Calculated properties

Task: estimate the rVV10 result for C8H7BrO2 (P-1) (-1% biaxial strain in the (001) plane) (remark: doubtful).
Answer: electron effective mass 6.01 m_0

Task: estimate the MACE-MPA-0 (machine-learned potential) result for triclinic Zn2Cd3Hg3Se2Te6 (P1, triclinic).
Answer: lowest ω_opt(Γ) (< 0 if imaginary) 20.74 1/cm